Formula	Space group	Method	Calculated band gap [eV]
InGaAsP	#8	HSE06@PBE	0.84